Calculated properties

Crystal & System & Functional & Remark & Δ[(φ_n,top + φ_n,bottom)/2] between polarization states (up − down) [eV] & up-polarity energy with respect to down polarity [J/m^2] \\
\hline
polar o-phase (Pca21) Hf0.5Zr0.5O2 (111) layer between two grounded Pt (111) contacts & 6 cation planes thick, ordered alloy, fcc Pt strained to fit the film, abrupt single-domain model, polarization counted from cubic fluorite, with 1/2 O added for each outermost cation at its top interface & PBEsol on r2SCAN+rVV10 geometries & not checked against measurements; an electrode reconstructed & 0.28 & -0.57 \\